substitutional W on Co sites at the Σ11 (113)[1-10] symmetric tilt grain boundary of fluorite-type CoSi2, Γ = 1/0.94 atoms/nm²
functional: GGA-PBEsol
remark: not checked against measurements
segregation energy from its most stable form, off the lattice sites beside an empty Co site, in bulk CoSi2 (negative if bound) (most stable site): -1.72 eV

substitutional Mg on the Co site at the coincidence-site interface of Si-terminated CoSi2(111) and N-terminated WC-structured TaN(0001), Γ = 1/0.86 atoms/nm², 7:12 interface supercell, twisted by 10.9°, TaN lattice strained -2.2% and -2.2%
functional: GGA-PBEsol
remark: not checked against measurements; an idealized interface, with no sites tried inside the TaN; may depend strongly on the coverage; a lower structure may exist; the clean interface may be only metastable; the solute relaxes over 1 Å off that site
segregation energy from its most stable form, off the lattice sites beside an empty Co site, in bulk CoSi2 (negative if bound) (most stable site): -3.29 eV